Calculated properties

With HSEsol, we obtain for a LaNi2SnP(100) slab (P4/nmm) (t_film = 4.3 Å) a calculated E_g of 0.00 eV.
Calculations on a Cs4RhO4(100) slab (I4/m) (t_film = 8.6 Å) with r2SCAN (remark: not the ground state) yield a calculated E_g of 0.99 eV.
With r2SCAN, we obtain for Li6AsSb (P-6m2) a calculated E_g of 0.76 eV.
Calculations on a Nb4WMo5(110) slab (P4/mmm) (t_film = 4.5 Å) with HSE06 yield a calculated E_g of 0.00 eV.
Calculations on the (110) surface of HfZrTi2N4 (P4mm) (6.6 Å film) with MS-B86bl yield a calculated E_g of 0.00 eV.
With BEEF-vdW, we obtain for PtAgCu2Al6 (Cm) a calculated E_g of 0.00 eV.
With PBEsol, we obtain for anti-CdCl2-type cesium oxide a calculated E_g of 0.93 eV. In the lab, it shows a band gap of 2.0 eV (n-type).
With PBEsol, we obtain for Rh3Sn4 (C2/m) a calculated E_g of 0.00 eV.
With BEEF-vdW, we obtain for a Pd5Zn4Al(110) slab (P4/mmm) (t_film = 8.8 Å) a calculated E_g of 0.00 eV.
With r2SCAN, we obtain for Ag8Au2Sn2Bi3Sb (Fmm2) a calculated E_g of 0.00 eV.
With HSE06, we obtain for CaMnAsH (P4/nmm) a calculated E_g of 0.00 eV.
Calculations on a LiAuS2(110) slab (C2/m) (t_film = 12.6 Å) with BEEF-vdW yield a calculated E_g of 0.69 eV.
Calculations on Cu7Al3 (C2/m) with HSE06 yield a calculated E_g of 0.00 eV.
Calculations on As2O3 (C2) with r2SCAN+D3(BJ) yield a calculated E_g of 3.75 eV. In the lab, As2O3 (monoclinic, P21/c) shows a band gap of 4.0 eV.
Calculations on Ga2STe2 (Imm2) with PBEsol yield a calculated E_g of 1.30 eV.
With r2SCAN, we obtain for the (110) surface of MnCo2Al (Fm-3m) (9.9 Å film) a calculated E_g of 0.00 eV.
With HSE12s, we obtain for the (001) surface of SrMg4Ag2 (P42/mnm) (11.4 Å film) a calculated E_g of 0.00 eV.
Calculations on NpSi (Cmcm) with r2SCAN yield a calculated E_g of 0.00 eV.
With HSE06, we obtain for Ir6Pt4NiPd (P-1) a calculated E_g of 0.00 eV.
Calculations on a MgH2OCl2(001) slab (Pnma) (t_film = 16.9 Å) with HSE06 yield a calculated E_g of 3.32 eV.
With r2SCAN, we obtain for Pb2Sn2SeTe2S (Pm) a calculated E_g of 0.19 eV.
Calculations on a Ga3NP2(010) slab (Imm2) (t_film = 16.4 Å) with LDA yield a calculated E_g of 0.21 eV.
Calculations on a CdHg2SeTe2(100) slab (Cmc2_1) (t_film = 6.7 Å) with HSE06 yield a calculated E_g of 2.13 eV.
With GW (G₀W₀@r2SCAN), we obtain for Na2CdTiO4 (I-4) a calculated E_g of 4.47 eV.
With r2SCAN, we obtain for the (11-20) surface of Co3NiAl3 (R3m) (4.0 Å film) a calculated E_g of 0.00 eV.
With HSE06, we obtain for a TaMo6(11-20) slab (R-3) (t_film = 11.8 Å) a calculated E_g of 0.00 eV.
With HSEsol, we obtain for RuRh2Ga3 (P-3m1) a calculated E_g of 0.00 eV.
With r2SCAN+D3(BJ), we obtain for TaSn4S5Se5 (Cm) a calculated E_g of 0.00 eV.
Calculations on aluminum antimonide (P4_2/mnm) with mBEEF yield a calculated E_g of 1.25 eV. Experiment gives AlSb (phase not stated) a band gap of 1.6 eV (indirect, conduction minimum at X).
Calculations on Sc3SiSe (P2_1/m) with HSE12 yield a calculated E_g of 0.00 eV.
With r2SCAN, we obtain for InAg3Ga4S8 (P4/m) a calculated E_g of 0.51 eV.
With HSE06, we obtain for a RuCo2Ni(11-20) slab (P-6m2) (t_film = 5.1 Å) a calculated E_g of 0.00 eV.